Calculated properties

According to DFT (r2SCAN), the (110) surface plane of orthorhombic sodium strontium tantalum oxide NaSrTa2O6 in Cmmm, no. 65 has a surface energy per unit area of 1.27 J/m2.
At the DFT (r2SCAN) level, the (100) surface of CoNi in Pmma shows a surface energy per unit area of 2.31 J/m2.
According to DFT (r2SCAN), the (110) surface plane of tetragonal barium indium oxide Ba3In2O6 in I4/mmm, no. 139 has a surface energy per unit area of 0.93 J/m2.
At the DFT (r2SCAN) level, the (111) surface plane of tetragonal Ca-Mg-Au compound CaMg4Au2 in P42/mnm, no. 136 shows a surface energy per unit area of 0.89 J/m2.